At the RPBE level, AsH3 adsorbed on the clean Ta(110) surface (coverage 0.81 per nm², reacted: split into As (on Ta) and 3 × H (on Ta), 3 As-H bonds opened) shows a shortest interfacial As-Ta bond, adsorbate As to substrate Ta of 2.57 Å.